Calculated properties

Crystal & Case & Functional & Remark & Infrared intensity (per cell, field normal to the surface) [km/mol] \\
\hline
α-cristobalite SiO2(101) surface with 4.9 single silanol groups per nm² & band of the Si-O stretch of OH bonded to Hf and Si (mixed with the torsion of OH bonded to Si; 2 modes per cell) at the reacting site before the step Hf-O-H* + ZrCl4 → Hf-O-ZrCl3* + HCl (earlier: HfCl4 binds at O-H and loses Cl as HCl, then H2O replaces the grafted group's Cl with OH, releasing HCl (three times)), 1.6 nm² surface cell & rev-vdW-DF2 & not checked against measurements & 18 \\